DFT results

We ran r2SCAN ΔSCF on HSE06 geometries on a Si atom (bonded to 1 O at 1.81 Å and 2 Si at 2.33 Å; 0.0 Å from the defect's centre; 0.6 Å into the Si from the interface) at a Si dangling bond (backed by two Si and one O) (charge -1; 0.6 Å into the Si from the interface) in a stack of Al$_{2}$O$_{3}$ layer on the (001) surface of silicon (remark: atoms' shifts narrowly missed their lab check; one small model of the interface; the frozen core made Si's shifts 12% too large in test molecules) and found that its Si 2p XPS chemical shift from the mean binding energy inside the defect-free silicon is -0.10 eV.

We ran TASK on r2SCAN+rVV10 geometries on a shorted capacitor of polar (Pca21) Hf0.5Zr0.5O2 (001) between W(110) electrodes (8 cation planes thick, ordered alloy, bcc W strained to fit the film, abrupt single-domain model, polarization counted from cubic fluorite, with Ta in place of the metal of the electrode's first plane at its top interface, polarized toward the top interface) (remark: not checked against measurements) and found that its shift of the top interface's electron barrier from the unmodified interface's is -0.71 eV.

When the recoil ejection of F from the surface of H-terminated Si(111) (one H per surface Si) after addition of 3.5 HF per nm² (F knocked outward at 0° to the surface normal, starting 0.28 Å below the highest atom, 1 F-Si bond to the substrate, 1.15 nm² supercell at 0 K) is calculated with r2SCAN molecular dynamics (remark: not checked against measurements), the estimated outward translational kinetic energy of emitted F$_{3}$Si far from the surface, given a recoil of 5.406 eV is 0.38 eV, the estimated outward translational kinetic energy of emitted F$_{3}$Si far from the surface, given a recoil of 6.801 eV is 0.59 eV, the estimated outward translational kinetic energy of emitted F$_{3}$Si far from the surface, given a recoil of 9.191 eV is 1.01 eV and the estimated outward translational kinetic energy of emitted F$_{3}$Si far from the surface, given a recoil of 9.76 eV is 1.15 eV.

We ran ωB97M-V/C-PCM//B3LYP-D4 on aqueous-phase scission of the aluminum–oxygen bond in AlCl2(H2O)-OAl(OH)2(H2O) (a molecular model for Al2O3) by the F⁻ ion (pathway with the entering group first bound to the metal, at 1 M etchant with 3 more explicit waters) (remark: this method missed its lab check; the change with temperature is unreliable; the metal has fewer neighbors than in many solids, so may react far more easily than its film; the metal may hold too few waters; ωB97M-V's barriers on metals are below measured ones; forms with a further bridge, which can be much lower, were left out) and found that its log10 of the pseudo-first-order Eyring rate constant per bond in s⁻¹ at 80 °C and 1 mol/L etchant is 4.5.

We ran r2SCAN with semicore states on a Zn atom (bonded to 4 O at 1.95 to 2.01 Å) in amorphous InZnO_x (In/Zn = 1/5) (pristine structure from quench run 4) (remark: such values missed their lab check; a learned potential made the glass) and found that its ⁶⁷Zn NQCC (C_Q) is 15.7 MHz.

We ran r2SCAN ΔSCF on Sc on Al's site next to Ti on Al's site in wurtzite AlN [P63mc] (charge +1, atom: Sc with 4 N at 2.03 to 2.08 Å, part of the defect) (remark: such values missed their lab check, which had only other elements) and found that its Sc 2p core-level binding energy shift relative to substitutional Sc on the Al site in charge state 0 is 0.62 eV, its initial-state contribution to the Sc 2p core-level shift relative to substitutional Sc on the Al site in charge state 0 is 0.66 eV and its final-state contribution to the Sc 2p core-level shift relative to Sc on the Al site in charge state 0 is -0.04 eV.

When the ligand transfer F* + Hacac → acac* + HF, which hands acac to a top Al atom (originally bonded to 5 F) on (11$\bar{2}$0)-oriented α-AlF$_{3}$ (1.39 nm² supercell) is calculated with ωB97M-V//r2SCAN+rVV10 (remark: r2SCAN+rVV10 missed its lab check on barriers; a lower path may exist; the saddle may be that of another motion), the activation barrier relative to the adsorbed state is 0.85 eV, the saddle-point energy relative to the separated reactants is -1.60 eV and the transition-state energy relative to the adsorbed products is 0.85 eV.

When interstitial H near the interface of amorphous La2O3 on amorphous SiO2 (1.6 Å into the amorphous La2O3 from interface 2, bonded to 1 La + 1 O at charge +1, bonded to 4 La at charge -1) is calculated with hybrid DFT (HSE06) (remark: one site in one model), the total spin magnetisation in charge state +1 is 0.00 μB, the minimum bond length at the H atom (H–O bond), charge state +1 is 0.968 Å and the IAO charge of the H atom, charge state +1 is 0.36 e.